RbAgIn2Te4 in C2/c by r²SCAN -> total magnetic moment per atom 0.0 μ_B/atom
Na4NiPtO4 in Pmmm by r²SCAN -> total magnetic moment per atom 0.0 μ_B/atom
AuHgIn in R-3m by r²SCAN -> total magnetic moment per atom 0.0 μ_B/atom
Sc(OCN)(OH)2 in Cc by HSE -> total magnetic moment per atom 0.0 μ_B/atom
SnNb2O6 in Pbcn by r²SCAN -> total magnetic moment per atom 0.0 μ_B/atom
NbTcB3 in Cmcm by r²SCAN -> total magnetic moment per atom 0.0 μ_B/atom
Be2GeO4 in I-42d by HSE -> total magnetic moment per atom 0.0 μ_B/atom
LaAuAl3 in I4mm by r²SCAN -> total magnetic moment per atom 0.0 μ_B/atom